Rh(acac)3-based thermal ALD of rhodium on rhodium (111) with (CH3)2NNH2 as the reactant gas, doses: 10 Pa for 2 s then 100 Pa for 10 s, with 5 s purges, acac: acetylacetonate | a mean-field microkinetic model on rev-vdW-DF2 (worse than guessing on published processes) (remark: this model missed its lab check; the model has no sink for the precursor's carbon, so any that stays limits growth; self-limited growth, with solid C favoured) | net Rh growth per cycle at 300 °C 0.49 atoms/nm² | net Rh growth per cycle at 400 °C 0.70 atoms/nm²